CsRb4Br5 [Immm], (100) slab, 9.8 Å thick film by LDA -> electron affinity 2.04 eV
Fr2Se [Fm-3m], (110) surface, 11.9 Å film by r2SCAN -> electron affinity 1.49 eV
AuGaBrI3 [P1], two-dimensional crystal, 1L nanosheet by HSE06+D3(BJ) (remark: doubtful) -> electron affinity 3.57 eV
Sc2Ag2SnS6 [C2/m], (010) slab, 11.2 Å thick film by HSE06 -> electron affinity 4.05 eV